Simulation summary

compound	symmetry	case	method	remark	electron-wind coefficient K = Z*_wind ρ for current along the jump (negative for a push along the electron flow) [uOhm cm]
Ru	P6_3/mmc, no. 194	jump of one solute Sb atom into a neighboring Ru vacancy, 2.64 Å hop along (0.33, 0.67, 0.5) in fractional coordinates	PBEsol + a wind-force scattering model	the same calculation in r2SCAN missed its lab check; its sign is often wrong in transition metals	110